First-principles data

r2SCAN run on S_Al at the (112)[1-10] symmetric tilt grain boundary in θ-CuAl2, substitutional at the most open Al site, one solute per 0.83 nm² (remark: not checked against measurements; the solute relaxes over 1 Å off that site) finished: segregation energy from a substitutional site in bulk CuAl2 (negative if bound) = -0.17 eV